Calculated properties

DFT-PBEsol predicts that Bi₂Ca₃NaH in Immm, orthorhombic has a transverse elastic wave velocity in the polycrystal of 2.293 km s⁻¹ and a θ_D from elastic constants of 254.6 K.